[r²SCAN+rVV10] a free-standing (100) film of 6 cation layers cut from antipolar orthorhombic (Pbca) HfO2, indexed on a 10.0 × 5.2 × 5.0 Å cell, at -1.5% biaxial strain, bare (remark: not checked against measurements): effective coordination number in cation layer 1 (counted from the face with the higher vacuum level) = 5.1, effective coordination number in cation layer 2 (counted from the face with the higher vacuum level) = 6.0, effective coordination number in cation layer 3 (counted from the face with the higher vacuum level) = 6.9, effective coordination number in cation layer 4 (counted from the face with the higher vacuum level) = 6.9, effective coordination number in cation layer 5 (counted from the face with the higher vacuum level) = 6.9, effective coordination number in cation layer 6 (counted from the face with the higher vacuum level) = 5.5
[r²SCAN+rVV10] freestanding Hf0.5Zr0.5O2 membrane with (001) faces and 2 cation layers, derived from the monoclinic P21/c polymorph, ordered in alternate Hf and Zr planes, lattice relaxed in the film plane, areas from the initial cut, zero adsorbate coverage (remark: not checked against measurements; the film left that phase as it relaxed, and what it became depends on the search): effective coordination number in cation layer 1 (counted from the surface, mean of both faces) = 4.9